Calculated properties

[r2SCAN] hexagonal SiC (No. 186), Sc replacing Si at the C-core Frank partial of vacancy type, 4H polytype, Burgers vector 1/4[0001], line along ⟨11-20⟩, fault plane (0001), lowest core structure found, one defect per 12.3 Å of line (remark: this method missed its lab check in Si; the clean core has a lower form, which was corrected for): E_b to the dislocation (q = -1, E_b > 0 attractive) = 2.43 eV, E_b to the dislocation (q = 0, E_b > 0 attractive) = 3.33 eV
[r2SCAN] InP (F-43m), interstitial Cu at the In core of the 30° Shockley partial, Burgers vector 1/6⟨112⟩, line along ⟨110⟩, glide plane (111), core structure: glide set, with its core atoms paired along the line, one defect per 16.7 Å of line (remark: this method missed its lab check in Si; includes the potential of a charged line, which depends on the cell): E_b to the dislocation (q = +1, E_b > 0 attractive) = 0.42 eV